DFT results

Co3Ga7 in #229 was studied in r2SCAN, where its volume equals 15 Å³/atom.